Simulation summary

orthorhombic CaNiIn2 intermetallic (#63) was studied in r2SCAN meta-GGA, where its volume equals 21.0 Å³ per atom. Within r2SCAN meta-GGA, rhombohedral Ti2VMo2 intermetallic (#166) is found to have a volume of 15.4 Å³ per atom.